DFT-r2SCAN run on InAuPdNi (space group Pmmm) finished: number of 3d electrons per nickel atom in filled states = 9.0, mean energy of the filled nickel 3d states measured from the Fermi level = -1.09 eV, number of 4d electrons per palladium atom in filled states = 9.4, mean energy of the filled palladium 4d states measured from the Fermi level = -3.09 eV, number of 5d electrons per gold atom in filled states = 9.6, mean energy of the filled gold 5d states measured from the Fermi level = -4.88 eV
DFT-r2SCAN run on AgRh₂Sr₄ (space group Cm) finished: number of 4d electrons per rhodium atom in filled states = 8.9, mean energy of the filled rhodium 4d states measured from the Fermi level = -1.63 eV, number of 4d electrons per silver atom in filled states = 9.9, mean energy of the filled silver 4d states measured from the Fermi level = -5.00 eV
DFT-r2SCAN run on Sc5Rh6Sn (space group Cmmm) finished: number of 5p electrons per tin atom in filled states = 2.9, mean energy of the filled tin 5p states measured from the Fermi level = -4.11 eV
DFT-r2SCAN run on KZnAlF6 (space group Pnma) finished: number of 3p electrons per potassium atom in filled states = 6.0, occupied K 3p band centre relative to the VBM = -10.43 eV, number of 3d electrons per zinc atom in filled states = 10, occupied Zn 3d band centre relative to the VBM = -2.83 eV, number of 3p electrons per aluminum atom in filled states = 0.5, occupied Al 3p band centre relative to the VBM = -4.39 eV
DFT-r2SCAN run on La₆CO₃N₂ (space group C2/m) finished: number of 2p electrons per oxygen atom in filled states = 4.8, mean energy of the filled oxygen 2p states measured from the Fermi level = -4.68 eV, number of 2p electrons per nitrogen atom in filled states = 4.0, mean energy of the filled nitrogen 2p states measured from the Fermi level = -2.71 eV
DFT-r2SCAN run on SnPd₃Ba₂ (space group R3̄m) finished: number of 5p electrons per barium atom in filled states = 6.0, mean energy of the filled barium 5p states measured from the Fermi level = -14.03 eV, number of 4d electrons per palladium atom in filled states = 9.5, mean energy of the filled palladium 4d states measured from the Fermi level = -2.92 eV, number of 5s electrons per tin atom in filled states = 1.5, mean energy of the filled tin 5s states measured from the Fermi level = -7.75 eV
DFT-r2SCAN run on Fe₁₄VGe (space group Cmmm) finished: number of 3d electrons per vanadium atom in filled states = 3.9, mean energy of the filled vanadium 3d states measured from the Fermi level = -2.69 eV, number of 3d electrons per iron atom in filled states = 6.8, mean energy of the filled iron 3d states measured from the Fermi level = -2.49 eV, number of 4s electrons per germanium atom in filled states = 1.5, mean energy of the filled germanium 4s states measured from the Fermi level = -10.15 eV
r2SCAN+rVV10 run on Zn₂LaSb₂ (space group P3̄m1) finished: number of 5d electrons per lanthanum atom in filled states = 2.3, mean energy of the filled lanthanum 5d states measured from the Fermi level = -2.95 eV, number of 4f electrons per lanthanum atom in filled states = 0.2, mean energy of the filled lanthanum 4f states measured from the Fermi level = -1.90 eV, number of 3d electrons per zinc atom in filled states = 10, mean energy of the filled zinc 3d states measured from the Fermi level = -8.02 eV
DFT-r2SCAN run on BiMg2O4 (space group C2/m) finished: number of 6s electrons per bismuth atom in filled states = 1.5, mean energy of the filled bismuth 6s states measured from the Fermi level = -9.29 eV, number of 6p electrons per bismuth atom in filled states = 1.2, mean energy of the filled bismuth 6p states measured from the Fermi level = -5.14 eV, number of 2p electrons per oxygen atom in filled states = 5.2, mean energy of the filled oxygen 2p states measured from the Fermi level = -3.48 eV
DFT-r2SCAN run on GaSc₄N₃ (space group P6₃/mmc) finished: number of 2p electrons per nitrogen atom in filled states = 4.2, mean energy of the filled nitrogen 2p states measured from the Fermi level = -3.87 eV
DFT-r2SCAN run on bismuth orthoborate (space group R3m) finished: number of 6s electrons per bismuth atom in filled states = 1.8, occupied Bi 6s band centre relative to the VBM = -8.20 eV, number of 6p electrons per bismuth atom in filled states = 1.3, occupied Bi 6p band centre relative to the VBM = -4.09 eV, number of 2p electrons per boron atom in filled states = 1.0, occupied B 2p band centre relative to the VBM = -4.66 eV
r2SCAN+U run on VTiO₃ (space group P1) finished: number of 3d electrons per titanium atom in filled states = 2.0, occupied Ti 3d band centre relative to the VBM = -5.55 eV, number of 3d electrons per vanadium atom in filled states = 3.4, occupied V 3d band centre relative to the VBM = -1.70 eV, number of 2p electrons per oxygen atom in filled states = 5.0, occupied O 2p band centre relative to the VBM = -5.41 eV
DFT-r2SCAN run on Rb2ZnPd3F12 (space group C2/m) finished: number of 2p electrons per fluorine atom in filled states = 5.6, mean energy of the filled fluorine 2p states measured from the Fermi level = -4.51 eV
r2SCAN+U run on veszelyite (Cu₂Zn(PO₄)(OH)₃·2H₂O) finished: number of 3p electrons per phosphorus atom in filled states = 1.1, occupied P 3p band centre relative to the VBM = -5.29 eV, number of 2p electrons per oxygen atom in filled states = 5.1, occupied O 2p band centre relative to the VBM = -3.43 eV
DFT-r2SCAN run on Cu₂UP₂ (space group P3̄m1) finished: number of 6d electrons per uranium atom in filled states = 2.8, number of 5f electrons per uranium atom in filled states = 3.0, mean energy of the filled uranium 5f states measured from the Fermi level = -0.68 eV, number of 3d electrons per copper atom in filled states = 9.7, mean energy of the filled copper 3d states measured from the Fermi level = -3.25 eV, number of 3p electrons per phosphorus atom in filled states = 3.9
DFT-r2SCAN run on Co₂Ca₅N₆ (space group C2/c) finished: number of 3d electrons per cobalt atom in filled states = 7.1, occupied Co 3d band centre relative to the VBM = -4.14 eV, number of 2p electrons per nitrogen atom in filled states = 4.5, occupied N 2p band centre relative to the VBM = -2.73 eV
r2SCAN+rVV10 run on CuCs₂As (space group Cmcm) finished: number of 5p electrons per cesium atom in filled states = 5.9, occupied Cs 5p band centre relative to the VBM = -10.04 eV, number of 3d electrons per copper atom in filled states = 9.8, occupied Cu 3d band centre relative to the VBM = -2.11 eV, number of 4s electrons per arsenic atom in filled states = 1.7, occupied As 4s band centre relative to the VBM = -9.85 eV
DFT-r2SCAN run on ReGd₃O₈ (space group P2₁/c) finished: number of 5d electrons per gadolinium atom in filled states = 1.1, occupied Gd 5d band centre relative to the VBM = -2.46 eV, number of 4f electrons per gadolinium atom in filled states = 7.1, occupied Gd 4f band centre relative to the VBM = -2.27 eV, number of 5d electrons per rhenium atom in filled states = 3.8, occupied Re 5d band centre relative to the VBM = -5.36 eV
DFT-r2SCAN run on PtCoV₂H (space group P4/mmm) finished: number of 3d electrons per vanadium atom in filled states = 4.0, mean energy of the filled vanadium 3d states measured from the Fermi level = -2.13 eV, number of 3d electrons per cobalt atom in filled states = 7.8, mean energy of the filled cobalt 3d states measured from the Fermi level = -2.37 eV, number of 5d electrons per platinum atom in filled states = 8.8, mean energy of the filled platinum 5d states measured from the Fermi level = -4.41 eV
DFT-r2SCAN run on NiCuS₂ (space group Cmc2₁) finished: number of 3d electrons per copper atom in filled states = 9.6, mean energy of the filled copper 3d states measured from the Fermi level = -2.44 eV, number of 3d electrons per nickel atom in filled states = 8.6, mean energy of the filled nickel 3d states measured from the Fermi level = -2.50 eV, number of 3p electrons per sulfur atom in filled states = 4.7, mean energy of the filled sulfur 3p states measured from the Fermi level = -4.14 eV
r2SCAN+U+rVV10 run on MnAg₃Br₆Cl₂ (space group C2/m) finished: number of 4d electrons per silver atom in filled states = 9.6, mean energy of the filled silver 4d states measured from the Fermi level = -3.46 eV, number of 3d electrons per manganese atom in filled states = 5.2, mean energy of the filled manganese 3d states measured from the Fermi level = -3.51 eV, number of 4p electrons per bromine atom in filled states = 5.4, mean energy of the filled bromine 4p states measured from the Fermi level = -2.46 eV
DFT-r2SCAN run on PdRa₃NaO₆ (space group R3̄c) finished: number of 4d electrons per palladium atom in filled states = 7.8, mean energy of the filled palladium 4d states measured from the Fermi level = -3.95 eV, number of 2p electrons per oxygen atom in filled states = 5.2, mean energy of the filled oxygen 2p states measured from the Fermi level = -1.65 eV
DFT-r2SCAN run on Ga₂CuNb (space group P4/mmm) finished: number of 4d electrons per niobium atom in filled states = 4.7, mean energy of the filled niobium 4d states measured from the Fermi level = -2.68 eV, number of 3d electrons per copper atom in filled states = 9.7, mean energy of the filled copper 3d states measured from the Fermi level = -3.41 eV, number of 4s electrons per gallium atom in filled states = 1.0, mean energy of the filled gallium 4s states measured from the Fermi level = -7.44 eV
DFT-r2SCAN run on AlCo₄CuSe₈ (space group F4̄3m) finished: number of 3d electrons per copper atom in filled states = 9.7, occupied Cu 3d band centre relative to the VBM = -2.26 eV, number of 3d electrons per cobalt atom in filled states = 7.7, occupied Co 3d band centre relative to the VBM = -1.68 eV, number of 3p electrons per aluminum atom in filled states = 1.7, number of 4p electrons per selenium atom in filled states = 4.5